At the DFT-PBEsol level, HfTiNbN3 (I4mm, #107) shows a K0 of 283 GPa.